Li2Hg2S3 [Fmm2]; r²SCAN; energy of formation -0.7 eV per atom
Tl3PS4 [C2/m]; r2SCAN+rVV10; energy of formation -0.5 eV per atom
Ga2CrAsTe3 [P3m1]; r2SCAN+rVV10; energy of formation -0.4 eV per atom
Ba2CaAs2 [Cmc2_1]; PBE; energy of formation -1.2 eV per atom
K4BaO3 [I-4m2]; HSE06; energy of formation -1.3 eV per atom
Cs2CaBr4 [Pbam]; r2SCAN+rVV10; energy of formation -2.2 eV per atom
PbAlB2O5F [Cm]; r²SCAN; energy of formation -2.6 eV per atom
Cs6AuSbTe [P-6]; r2SCAN+rVV10; energy of formation -0.7 eV per atom
K3Sr2IrO6 [C2/m]; r²SCAN; energy of formation -1.9 eV per atom
LiScHf2N4 [I-4m2]; r²SCAN; energy of formation -1.8 eV per atom
Li5Pd2 [Ibam]; r²SCAN; energy of formation -0.2 eV per atom
BiThOF5 [P2_1/m]; r²SCAN; energy of formation -3.5 eV per atom
Pb2SnF6 [P4/nmm]; r²SCAN; energy of formation -2.5 eV per atom
K3MnO3Br [P63/m]; r²SCAN; energy of formation -1.9 eV per atom
Rb2Ni3Se4 [Fddd]; r²SCAN; energy of formation -0.8 eV per atom
YAu8In [Pm]; PBE; energy of formation -0.3 eV per atom
Na3NpF8 [I4/mmm]; r²SCAN; energy of formation -3.4 eV per atom [measured: formation enthalpy = -3714 kJ/mol (298.15 K, derived from reaction data)]
K2Li4UO6 [P-3m1]; r²SCAN; energy of formation -2.3 eV per atom
NiCoFeO4 [Imma]; HSE06; energy of formation -1.5 eV per atom
Hf5NiSb2 [I4/mcm]; r²SCAN; energy of formation -0.5 eV per atom
HfSeS [R3m]; r²SCAN; energy of formation -1.7 eV per atom
NaPaN2 [I4_1/amd], NM calculation; r²SCAN; energy of formation -1.4 eV per atom
6R-PbI2 [R-3m]; r2SCAN+rVV10; energy of formation -0.7 eV per atom [measured: PbI2 (CdI2 type, P-3m1): formation enthalpy = -41.85 kcal/mol (298 K)]
Ca2Si5N8 [Cc]; HSE06; energy of formation -1.3 eV per atom
K3NaFeCl6 [P2_1/m]; r2SCAN+U; energy of formation -1.8 eV per atom
Ca2CuO2Cl [R-3m]; r²SCAN; energy of formation -2.4 eV per atom
ScSeBr [Pmmn]; PBE; energy of formation -1.7 eV per atom
CSCl6 [P-1]; r2SCAN+D4; energy of formation -0.2 eV per atom
BeB2O4 [Cc], no spin; r²SCAN; energy of formation -2.7 eV per atom
TlLuMgS3 [P21/m]; r2SCAN+rVV10; energy of formation -1.7 eV per atom
VO [R3m]; r2SCAN+U; energy of formation -2.1 eV per atom [measured: VO (NaCl type, Fm-3m): formation enthalpy = -431 kJ/mol, or -2.23 eV/atom]
Rb5I3BrCl [R3m]; r2SCAN+rVV10; energy of formation -1.9 eV per atom